- MoO2I2 adsorbed on Mo(321) precovered with 5.4 Al per nm², 1.11 nm² cell: rev-vdW-DF2 (remark: this method missed its lab check on clean surfaces; it may split as it lands; the clean surface was searched harder than the layer) change in adsorption energy relative to the clean surface (positive = weaker binding) 1.21 eV